Computed values

Formula  Symmetry  Case  Method  Remark  Result
ordered Sn$_{0.25}$Si$_{0.75}$  P1, triclinic  neutral vacant Sn site (VSn) (site 2 of 2), 32-atom supercell  hybrid DFT (HSE06)  -  calculated gap between filled and empty levels 0.000 eV
In$_{3}$Ga$_{2}$AlAs$_{6}$  Pmm2, orthorhombic  Ge at the Ga position (GeGa), 1-in-4 replacement  DFT-PBEsol  -  calculated gap between filled and empty levels 0.000 eV
2H-MoS$_{2}$  P6$_{3}$/mmc, hexagonal  Na at the Mo position (NaMo), 1-in-18 replacement  HSE06+D3(BJ)  -  calculated gap between filled and empty levels 0.000 eV; net spin moment of the cell 1 μB; largest spin moment on one atom 0.175 μB
SiBi$_{4}$Se$_{7}$  P$\bar{3}$m1, trigonal  Ge at the Bi position (GeBi) (site 1 of 2), 1-in-12 replacement  DFT-PBEsol  -  calculated gap between filled and empty levels 0.000 eV
Ba$_{2}$YB$_{2}$O$_{6}$Cl  P2$_{1}$/m, monoclinic  neutral vacant O site (VO) (site 3 of 4), 48-atom supercell  GW (G0W0 from r²SCAN)  -  calculated gap between filled and empty levels 3.922 eV
La$_{5}$AlSe$_{8}$  I$\bar{4}$, tetragonal  -  DFT (r2SCAN)  -  calculated gap between filled and empty levels 0.722 eV
Mo2SeTe3  P2/m  P substituting for Se, 1 in 4  TPSSh  doubtful: a missing or small moment may come from starting with too little spin, or none  calculated gap between filled and empty levels 0.000 eV; net spin moment of the cell 0.000 μB; largest spin moment on one atom 0.000 μB
chalcopyrite AgGaS$_{2}$  -  Bi at the Ag position (BiAg), 25% Bi-doped  DFT-PBEsol  -  calculated gap between filled and empty levels 0.000 eV